DFT results

B2GP-PLYP-D3(BJ)//ωB97X-D3(BJ) predicts that the gas-phase ion-pair formation e⁻ + Mg(SiMe3)Cl → MgCl⁻ + SiMe3⁺ + e⁻ (remark: not checked against measurements) has an Eth (thermochemical, 0 K) of 7.06 eV.
PBE0-D3(BJ)/SMD//B3LYP-D4 predicts that aqueous-phase scission of the gallium–antimony bond in Ga(OH)2(H2O)-SbH2 (a molecular model for GaSb) by HBr (3 extra explicit H2O, [preassociated etchant] = 1 M, via initial coordination of the entering group to the metal) (remark: this method missed its lab check; includes the metal's uptake of water; the metal may hold too few waters) has a G(reactant complex) − G(separated reactants) at 25 °C of -34.3 kJ mol⁻¹, a relative Gibbs energy of TS1 (Ga-Br formation, 25 °C, separated reactants taken as zero) of -10.6 kJ mol⁻¹, a relative Gibbs energy of intermediate 1 (bond intact, new group other than H2O on the metal center, 25 °C, separated reactants = 0) of -54.8 kJ mol⁻¹, a ΔG‡(TS2, H transfer) measured from the separated reactants at 25 °C of 45.4 kJ mol⁻¹, a ΔG of the second intermediate vs. separated reactants (bond intact, new ligand other than H2O on the metal, 25 °C) of 19.4 kJ mol⁻¹ and a Gibbs free energy of TS3 (Ga-Sb bond cleavage) relative to the separated reactants at 25 °C of 32.4 kJ mol⁻¹.
HSE predicts that K substituting for Ga in GaN (charge +1, spin 3/2, about Cs symmetry, nucleus: K with 5 N at 2.36 to 3.20 Å, part of the defect, 2.36 Å from the atom with the most spin) (remark: a state with opposed spins is lower; the ground state is unsure) has a quadrupole coupling constant CQ of ³⁹K of -3.71 MHz, a quadrupole asymmetry parameter of 0.12, a N↑ − N↓ in the atom's Voronoi cell of 0.114 electrons, a local s-channel spin population (PAW-sphere projection) of 0.007 electrons, a p contribution to the site's PAW-sphere spin magnetisation of 0.046 electrons and a d-orbital spin population in the atom's PAW sphere of 0.028 electrons.
one-shot HSE06 on r2SCAN+rVV10 orbitals and geometries predicts that a free-standing TiO2(101) thin film (rutile, P42/mnm, 6 cation layers) (1 O per face swapped for 2 Cl each, both faces, 2×1 cell of area 50 Å²) (remark: not checked against measurements) has a γ_surf (mean of both faces, relative to the crystal and free HCl and H2O at 0 K) of 0.68 J m-2, an energy of the exchange reaction between the bare film and HCl, evolving H2O, per O replaced by 2 Cl (negative if exothermic) of -1.312 eV and an IE shift vs. bare film (from bulk Ev, avg. of both faces) of 1.21 eV.
HSE06 ΔSCF on r2SCAN+rVV10 geometries gives a C atom (bonded to H, 2 C and Zr; one of 5 alike) of intact adsorbed ZrCp(NMe2)3 on Si(100)-(2×1), with one F on each dimer atom (coverage 0.85 per nm²) (remark: not checked against measurements; at best metastable, as a reacted form is lower) a C 1s binding energy shift with respect to C bonded to H, 2 C and Zr in the free CpZr(NMe2)3 molecule of 0.86 eV.
r²SCAN gives a Ga atom (bonded to 4 O; 3.67 Å from the defect) at interstitial H (charge -1; as H on metal; nearest metals Ga at 1.5 Å, Ga at 2.8 Å, Ga at 3.0 Å, Ga at 3.3 Å and In at 3.4 Å) in amorphous In-Ga-O with In:Ga = 1:2 (remark: not checked against measurements; a learned potential made the glass; usually not the lowest form at this charge; without the cell's charged background, about 0.2 eV higher per unit of positive charge; with the core hole its sign may differ) an initial-state ΔBE(Ga 1s) vs. the Ga mean in the defect-free film of -0.11 eV and a ΔEB(Ga 1s, initial state) with respect to the same site in the defect-free cell of 0.01 eV.
r2SCAN+rVV10 predicts that an isolated slab with 8 metal-atom layers built from bulk ferroelectric Pca21 HfO2 in the (101) orientation (polar axis [001], adsorbed species: OH⁻ (positive face) and H⁺ (negative face), 1 each per 36 Å²) (remark: not checked against measurements; the bare film is only metastable; sensitive to the arrangement of H) has an IE shift vs. bare film (from bulk Ev, avg. of both faces) of -0.52 eV.
harmonic transition-state theory on rev-vdW-DF2 gives Hf(NH3)I2(ads) → Hf(NH3)I(ads) + I(ads) on HfN(100) with mixed Hf/N termination (remark: this method missed its lab check on barriers) a log10 of the forward rate constant in s⁻¹ at 200 °C of 8.5, a log10 of the forward rate constant in s⁻¹ at 300 °C of 9.3 and a log10 of the forward rate constant in s⁻¹ at 400 °C of 9.9.
r2SCAN+rVV10 gives an individual Mo adatom on Cu(111) in the presence of 0.25 ML of coadsorbed I (remark: this method missed its lab check on metal adatoms; the added element's arrangement is assumed; one such structure, met by chance) an adsorption energy relative to the gas-phase atom after incorporation into or restructuring of the surface of -3.779 eV.
rev-vdW-DF2 gives CH3 on the Al/Ru-terminated (110) surface of RuAl a change in zero-point vibrational energy (ZPVE) upon adsorption of 0.09 eV, a net charge of the adsorbed species by Bader analysis of -0.50 e, a ΔWF on adsorption, 1.01 nm² per adsorbate of -0.27 eV and a harmonic ν_max of the adsorbate of 2903 cm⁻¹.
B3LYP-D4/C-PCM gives the intermediate in the aqueous oxidation of the Ge-Si bond of GeH(SiH3)2-SiH3 (a cluster model of SiGe) by H2O2 with HF (3 further explicit waters, etchant at 1 mol/L, its parts already together, multistep oxidation; at this point: with the bond whole) an internuclear distance of the scissile Ge–Si bond to the leaving group of 2.400 Å.
HSE06 on r2SCAN+rVV10 geometries gives wurtzite GaN with Zn on 8.33% of the cation sites and Ti on 8.33% of the cation sites ((0001) film at 0% biaxial strain, one quasi-random Ga40Zn4Ti4N48 cell, lowest unconstrained path found for polarization reversal in 48 formula units) a computed band gap Eg (at the transition state) of 2.86 eV.